Calculated properties

| formula | symmetry | case | theory | remark | result |
|---|---|---|---|---|---|
| (11-20)-oriented B2NP surface | R3m, No. 160 | 8.7 Å film | GGA-PBEsol | doubtful: the gap is so narrow that the bands may be crossed or inverted | computed minimum vertical band gap 0.840 eV |
| (100)-oriented InGaP2 surface | Pmn2_1, No. 31 | 4.0 Å film | HSEsol | - | electron affinity χ 3.50 eV |
| 1T-platinum(IV) selenide | P-3m1, No. 164 | atomically thin sheet, 3 layers | DFT-LDA | - | work function Φ 4.99 eV |
| YSc2InN4 | I-4m2, No. 119 | Zr_Sc defect (site 1 of 2), 1 in 8 | PET-MAD-S 1.6 (machine-learned potential) | - | ΔE_sub -0.04 eV |
| AlGaAs2 | Cm, No. 8 | - | GGA-PBE | - | computed energy band gap 1.05 eV |
| W2S3Se | Cm, No. 8 | atomically thin sheet, 2 layers | GGA-PBEsol | doubtful | E_vac − E_VBM 5.42 eV |
| W6Re | C2/m, No. 12 | - | r2SCAN+rVV10 | - | near-Fermi-level density of states (DOS, window half-width ≈ 0.4 eV) 0.568 states/eV per atom |
| Li2PtOsO6 | R-3 | neutral Pt vacancy, 40-atom cell, from the pure elements | GGA-PBE | doubtful | formation enthalpy 1.05 eV |